Calculated properties

* double perovskite La2FeCrO6 (R-3): r²SCAN+U density ρ 6.68 g cm⁻³, decomposition energy ΔEd (compound minus competing phases) 14 meV/atom
* LiMn2F6 (P21/c): PBE density ρ 3.55 g cm⁻³, decomposition energy ΔEd (compound minus competing phases) -2 meV/atom, cohesive energy 4.35 eV atom⁻¹, total DOS at the Fermi energy 0.15 per eV per atom
* AlCr(BO3)2 (R-3): PBE density ρ 3.84 g cm⁻³, decomposition energy ΔEd (compound minus competing phases) 25 meV/atom, cohesive energy 6.30 eV atom⁻¹
* LuAcWO6 (P-6c2): r²SCAN density ρ 8.27 g cm⁻³, cohesive energy 6.87 eV atom⁻¹
* Fe2RhAu2 (I4/mmm): r²SCAN density ρ 13.54 g cm⁻³, decomposition energy ΔEd (compound minus competing phases) 105 meV/atom, cohesive energy 4.33 eV atom⁻¹, total DOS at the Fermi energy 0.68 per eV per atom
* (C2H10N2)(Br2)Br2 (C2/m): r²SCAN+rVV10 density ρ 2.67 g cm⁻³, decomposition energy ΔEd (compound minus competing phases) 88 meV/atom, cohesive energy 3.39 eV atom⁻¹
* AgNiF4 (P21/c): r²SCAN+rVV10 density ρ 5.76 g cm⁻³, decomposition energy ΔEd (compound minus competing phases) -6 meV/atom, cohesive energy 3.75 eV atom⁻¹, total DOS at the Fermi energy 0.19 per eV per atom
* RbBaPdS7 (C2/m): r²SCAN+rVV10 density ρ 3.59 g cm⁻³, decomposition energy ΔEd (compound minus competing phases) 42 meV/atom, cohesive energy 3.75 eV atom⁻¹
* SnI3 (R-3): r²SCAN+rVV10 density ρ 5.20 g cm⁻³, decomposition energy ΔEd (compound minus competing phases) 82 meV/atom, cohesive energy 2.32 eV atom⁻¹
* manganese fluosilicate (R-3): r²SCAN+U density ρ 3.42 g cm⁻³, decomposition energy ΔEd (compound minus competing phases) -54 meV/atom
* RbAlC4 (P6222): r²SCAN density ρ 1.54 g cm⁻³, decomposition energy ΔEd (compound minus competing phases) 349 meV/atom, cohesive energy 5.55 eV atom⁻¹
* InTaS3I (P2), no spin: r²SCAN+rVV10 density ρ 5.16 g cm⁻³, cohesive energy 4.45 eV atom⁻¹, total DOS at the Fermi energy 0.307 per eV per atom
* Sc2OsPb (P4/mmm): r²SCAN density ρ 9.75 g cm⁻³, decomposition energy ΔEd (compound minus competing phases) 4 meV/atom, cohesive energy 5.27 eV atom⁻¹, total DOS at the Fermi energy 0.25 per eV per atom
* ScTiSn (P63/mmc): PBE density ρ 5.73 g cm⁻³, decomposition energy ΔEd (compound minus competing phases) 126 meV/atom, cohesive energy 4.58 eV atom⁻¹, total DOS at the Fermi energy 1.23 per eV per atom
* Ra3MnS5 (P63/m): r²SCAN+rVV10 density ρ 6.11 g cm⁻³, decomposition energy ΔEd (compound minus competing phases) 56 meV/atom, cohesive energy 4.44 eV atom⁻¹
* LaPCl (C2/m): r²SCAN+rVV10 density ρ 4.28 g cm⁻³, cohesive energy 5.03 eV atom⁻¹
* erbium monoarsenide (P63/mmc): r²SCAN density ρ 8.33 g cm⁻³, total DOS at the Fermi energy 0.075 per eV per atom
* Mn2V3O5 (Immm): r²SCAN+U density ρ 5.45 g cm⁻³
* YInTe2 (R-3m): r²SCAN+rVV10 density ρ 5.73 g cm⁻³, decomposition energy ΔEd (compound minus competing phases) 19 meV/atom, cohesive energy 4.14 eV atom⁻¹, total DOS at the Fermi energy 0.02 per eV per atom
* ScFe2Si2 (Pbcm): r²SCAN density ρ 5.37 g cm⁻³, cohesive energy 5.11 eV atom⁻¹
* CoGa3 (P42/mnm): r²SCAN density ρ 7.28 g cm⁻³, cohesive energy 3.50 eV atom⁻¹, total DOS at the Fermi energy 0.20 per eV per atom
* calcium bromide iodide (P3m1): PBE density ρ 3.23 g cm⁻³, decomposition energy ΔEd (compound minus competing phases) 5 meV/atom, cohesive energy 3.39 eV atom⁻¹
* FeV2O4 (I41/amd): r²SCAN density ρ 5.01 g cm⁻³, decomposition energy ΔEd (compound minus competing phases) 0 meV/atom, total DOS at the Fermi energy 0.48 per eV per atom; vs observed: FeV2O4 (spinel, Fd-3m): density = 4.89 g/cm³ (X-ray density)
* SrPtSn3 (I4mm): PBE density ρ 7.85 g cm⁻³, decomposition energy ΔEd (compound minus competing phases) -19 meV/atom, cohesive energy 3.93 eV atom⁻¹, total DOS at the Fermi energy 0.36 per eV per atom
* CsCd2PCl2 (P-4m2): r²SCAN density ρ 4.19 g cm⁻³, decomposition energy ΔEd (compound minus competing phases) 46 meV/atom
* NbCoZnAl4 (P4/mmm), no spin: r²SCAN density ρ 5.16 g cm⁻³, cohesive energy 4.24 eV atom⁻¹, total DOS at the Fermi energy 0.32 per eV per atom
* CsRbSnI6 (P-4n2): r²SCAN+rVV10 density ρ 4.74 g cm⁻³, decomposition energy ΔEd (compound minus competing phases) -2 meV/atom, cohesive energy 2.58 eV atom⁻¹
* Eu2AlTaO6 (I4/m): PBE density ρ 8.42 g cm⁻³, decomposition energy ΔEd (compound minus competing phases) -17 meV/atom, cohesive energy 6.43 eV atom⁻¹
* bismuth orthoborate (R3): r²SCAN+rVV10 density ρ 6.81 g cm⁻³, decomposition energy ΔEd (compound minus competing phases) 62 meV/atom, cohesive energy 5.46 eV atom⁻¹
* barium titanium borate (R-3c): r²SCAN+rVV10 density ρ 4.24 g cm⁻³, decomposition energy ΔEd (compound minus competing phases) 7 meV/atom, cohesive energy 6.78 eV atom⁻¹
* ordered Rb0.5Na0.5Cu3S2 (Cmcm): r²SCAN density ρ 4.90 g cm⁻³, decomposition energy ΔEd (compound minus competing phases) 34 meV/atom, cohesive energy 3.63 eV atom⁻¹
* SrRh2Si2 (I4/mmm): r²SCAN density ρ 6.46 g cm⁻³, cohesive energy 5.39 eV atom⁻¹, total DOS at the Fermi energy 0.26 per eV per atom